First-principles data

1. clean W(110), reaction Al(iBu)3 → Al(iBu)2* + iBu* (Al(iBu)3 = triisobutylaluminium) at a full inhibitor layer of aniline (bound by aniline → C6H6N* + ½ H2; 2.7 per nm²), 1.48 nm² surface unit cell, gas-phase pressure of 10 Pa: transition-state theory on rev-vdW-DF2//r²SCAN+rVV10 (remark: not checked against measurements; an unconfirmed saddle; with estimated vibrations) log10 of the rate constant of the reaction from the adsorbed state in s⁻¹ (250 °C) -16.3
2. clean Cu(111), reaction Ru(chd)(CO)3 → Ru(chd)(CO)2* + CO* (Ru(chd)(CO)3 = tricarbonyl(1,3-cyclohexadiene)ruthenium) at a full inhibitor layer of 3-hexyne (bound by hexyne → C6H9* + ½ H2; 2.7 per nm²), cell footprint 1.48 nm²: rev-vdW-DF2//r²SCAN+rVV10 (remark: not checked against measurements) transition-state energy (relative to the separated reactants) 1.19 eV, activation barrier (from the adsorbed state) 1.58 eV, shift of the transition-state energy by the inhibitor (inhibited less uninhibited surface, each at its best site) 1.62 eV, reaction energy (from the separated reactants to the adsorbed products) 0.36 eV
3. bare TiN(100) slab, reaction RuCpEt(CO)2 → Ru(C5H5)(CO)2* + Et* (RuCpEt(CO)2 = dicarbonyl(cyclopentadienyl)(ethyl)ruthenium) at a full inhibitor layer of bis(dimethylamino)dimethylsilane (bound by SiMe2(NMe2)2 → SiC4H12N* + C2H6N*; 1.1 per nm²), cell footprint 1.78 nm²: optB88-vdW//r²SCAN+rVV10 (remark: not checked against measurements; its electronic state is in doubt; other bonds change too; the inhibitors move aside, over an unknown barrier) transition-state energy (relative to the separated reactants) 0.59 eV, activation barrier (from the adsorbed state) 1.54 eV, shift of the transition-state energy by the inhibitor (inhibited less uninhibited surface, each at its best site) 0.88 eV, reaction energy (from the separated reactants to the adsorbed products) -0.48 eV
4. a-MoO₃ with 4.1 OH/nm² (Mo native oxide model), reaction O-H* + Ru(EtCp)(NC4H4) → O-Ru(EtCp)* + pyrrole (Ru(EtCp)(NC4H4) = (ethylcyclopentadienyl)(pyrrolyl)ruthenium), 1.46 nm² surface unit cell, gas-phase pressure of 10 Pa: transition-state theory on HSE06-D3(BJ)//r²SCAN+rVV10 (remark: r2SCAN+rVV10 missed its lab check on sticking probabilities; an upper limit; from a constrained structure, not a true saddle; one patch of a glass that a learned potential made; with estimated vibrations) log10 of the net rate per site in s⁻¹, ignoring competing reactions (150 °C) 0.3, log10 of the net rate per site in s⁻¹, ignoring competing reactions (250 °C) 0.7, log10 of the net rate per site in s⁻¹, ignoring competing reactions (350 °C) 0.3, log10 of the net rate per site in s⁻¹, ignoring competing reactions (450 °C) 0.1
5. clean Mo(110), MoO2Cl2 adsorbed on a full inhibitor layer of benzenethiol (bound by PhSH → C6H5S* + ½ H2; 2.0 per nm²), cell footprint 1.54 nm²: r²SCAN+rVV10 (remark: the inhibitors move aside, over an unknown barrier) shortest distance from the molecule's O to the surface's Mo 2.06 Å, shortest distance from the molecule's Mo to the surface's Mo 2.71 Å, height of the precursor's Mo above the undisturbed layer's top heavy atom 0.3 Å, net Bader charge of the adsorbed molecule -1.48 e
6. amorphous HfO₂ surface with an OH density of 6.7 nm⁻², reaction O-H* + HfCl4 → O-HfCl3* + HCl at a full inhibitor layer of butyl(dimethylamino)dimethylsilane (bound by SiMe2(nBu)(NMe2) + H* → SiC6H15* + C2H7N; 2.5 per nm²), less one molecule per cell,, 1.19 nm² surface unit cell, gas-phase pressure of 10 Pa: transition-state theory on r²SCAN+rVV10 (remark: not checked against measurements; one patch of a glass that a learned potential made; with estimated vibrations) log10 of the net rate per site in s⁻¹, ignoring competing reactions (150 °C) 0.0, log10 of the net rate per site in s⁻¹, ignoring competing reactions (250 °C) 2.5, log10 of the net rate per site in s⁻¹, ignoring competing reactions (350 °C) 3.6
7. H-passivated Si(100)-2×1 with each dimer atom bonded to one H, bis(acetylacetonato)dicarbonylruthenium adsorbed, 2.36 nm² surface unit cell, gas-phase pressure of 10 Pa: transition-state theory on optB88-vdW//r²SCAN+rVV10 (remark: not checked against measurements) log10 of the equilibrium fractional coverage by the intact molecule, ignoring reactions (250 °C) -8.1
8. bare cubic TaN(100), distorted versus amorphous SiO2 with 4.1 OH per nm², initial uptake of trichloro(cyclopentadienyl)hafnium with no inhibitor, precursor partial pressure 10 Pa: transition-state theory on r²SCAN+rVV10 (no better than guessing on published processes) (remark: this method missed its lab check on sticking probabilities; first steps on ideal surfaces, not a film's selectivity; one patch of a glass that a learned potential made; the slab has a lower form; this approach missed its lab check on selectivity; uptake on SiO2 may be too low; uptake on TaN(100) may be too high) log10 of the uptake rate on TaN(100) over that on SiO2 (150 °C) 1.2, log10 of the uptake rate on TaN(100) over that on SiO2 (250 °C) 2.2, log10 of the uptake rate on TaN(100) over that on SiO2 (350 °C) 2.8
9. amorphous Si3N4 with 4.3 NH2 and 4.3 NH per nm², reaction N-H* + HfCl4 → N-HfCl3* + HCl at a full inhibitor layer of octylphosphonic acid (bound by OctPO3H2 + NH2* → PC8H18O3* + NH3; 4.3 per nm²), less one molecule per cell,, 1.16 nm² cell: r²SCAN+rVV10 (remark: one patch of a glass that a learned potential made; the reference layer relaxed to a lower form; the slab has a lower form) reacting Hf-N distance at the transition state 2.20 Å, reacting N-H distance at the transition state (shorter of two) 1.41 Å, reacting N-H distance at the transition state (longer of two) 5.59 Å, reacting Hf-Cl distance at the transition state 3.76 Å, reacting H-Cl distance at the transition state 1.48 Å
10. wurtzite CoO(0001) with 5.7 bridging OH per nm² (a model of cobalt's native oxide), carrying the product of RuCp2 → C10H9Ru* + H* (by C-H scission, and then H2O leaves to the gas, taking the surface's OH with it), reaction Ru(C5H5)(C5H4)* + H2 → RuH(C5H4)* + CpH, cell footprint 1.40 nm²: r²SCAN+rVV10 (remark: not checked against measurements; the precursor's own reaction is doubtful) activation barrier (from the adsorbed state) 1.94 eV, transition-state energy (relative to the separated reactants) 1.82 eV, reaction energy (from the separated reactants to the adsorbed products) 1.73 eV, reaction energy (from the separated reactants to the separated products) 2.73 eV, desorption energy of the gaseous product 1.01 eV
11. Si0.5Ge0.5(100)-(2×1), with one Cl on each dimer atom, GeCl4 adsorbed, 1.22 nm² cell, gas at 10 Pa: transition-state theory on r²SCAN+rVV10 (remark: not checked against measurements; one random arrangement of the alloy) log10 of the equilibrium fractional coverage by the intact molecule, ignoring reactions (250 °C) -9.7
12. amorphous Al₂O₃ surface with an OH density of 7.2 nm⁻², reaction O-[C8H11O2Si]* + MoCl5 → O-MoCl4* + [C8H11O2Si]Cl at a full inhibitor layer of trimethoxy(phenyl)silane (bound by SiPh(OMe)3 + H* → SiC8H11O2* + CH4O; 1.8 per nm²), cell footprint 1.11 nm²: HSE06-D3(BJ)//r²SCAN+rVV10 (remark: not checked against measurements; an unconfirmed saddle; one patch of a glass that a learned potential made; the slab has a lower form) transition-state energy (relative to the separated reactants) -0.12 eV, activation barrier (from the adsorbed state) 0.84 eV
13. amorphous SiO₂ surface with an OH density of 4.1 nm⁻², reaction Ru(tmm)(CO)3 → Ru(tmm)(CO)2* + CO (Ru(tmm)(CO)3 = tricarbonyl(trimethylenemethane)ruthenium) at a full inhibitor layer of phenol (bound by phenol + OH* → C6H5O* + H2O; 4.1 per nm²), less one molecule per cell,, cell footprint 1.45 nm²: r²SCAN+rVV10 (remark: not checked against measurements; a product has no bond to the surface, and might desorb; one patch of a glass that a learned potential made; the slab has a lower form) reaction energy (from the separated reactants to the adsorbed products) 1.56 eV, reaction energy (from the separated reactants to the separated products) 1.84 eV
14. clean Ru(0001), tetrakis(dimethylamido)hafnium adsorbed on a full inhibitor layer of (dimethylamino)dimethyl(octyl)silane (bound by SiMe2(nOct)(NMe2) → SiC12H28N* + ½ H2; 1.9 per nm²), cell footprint 1.57 nm²: transition-state theory on r²SCAN+rVV10 (remark: not checked against measurements; may include the layer's own decomposition; with estimated vibrations) log10 of the prefactor of molecular desorption in s⁻¹ (250 °C) 19.1
15. clean Pt(111), reaction HfCl4 → HfCl3* + Cl* at a full inhibitor layer of pyridine (bound by pyridine → C5H4N* + ½ H2; 4.2 per nm²), 1.67 nm² surface unit cell, gas-phase pressure of 10 Pa: transition-state theory on r²SCAN+rVV10 (remark: not checked against measurements; the inhibitors move aside, over an unknown barrier; with estimated vibrations) Arrhenius activation energy of the reaction from the adsorbed state (250 °C) 1.57 eV, log10 of the prefactor of the reaction from the adsorbed state in s⁻¹ (250 °C) 13.1, log10 of the rate constant of the reaction from the adsorbed state in s⁻¹ (250 °C) -2.0, log10 of the reverse rate constant in s⁻¹ (250 °C) 12.1, log10 of the forward rate per site in s⁻¹, ignoring the reverse reaction (250 °C) -9.9
16. clean Co(0001), H2 adsorbed on a full inhibitor layer of 3-hexyne (bound by hexyne → C6H9* + ½ H2; 3.4 per nm²), cell footprint 1.47 nm²: RPBE//r²SCAN+rVV10 (remark: r2SCAN+rVV10 missed its lab check on layers' densities and losses) molecular adsorption energy (negative if bound) 0.03 eV
17. bare cubic TaN(100), distorted, full inhibitor layer of ethanol (bound by EtOH → C2H5O* + ½ H2), 1.54 nm² cell, 7.8 molecules per nm²: r²SCAN+rVV10 (remark: its electronic state is in doubt) mean length of the O-Ta bonds to the surface 1.91 Å, mean Bader charge of a molecule's largest adsorbed fragment -0.57 e, change in the cell's dipole moment from the uninhibited surface (positive if its positive end points outward) 0.09 e Å